Within LAK on r²SCAN geometries, an O atom (bonded to 2 In and 1 Zn; 2.44 Å from the defect) at interstitial H (charge -1; as a hydroxyl; nearest metals Zn at 2.3 Å, Zn at 2.5 Å, Zn at 2.6 Å, In at 2.7 Å and Ga at 3.3 Å) in InGaZnO4 in the amorphous state (remark: such values missed their lab check; a learned potential made the glass; it may ionize in a larger cell; metals trap two of the electrons, and in HSE06 such forms are almost never as stable as charge +1) is found to have a C_Q(¹⁷O) of 4.28 MHz.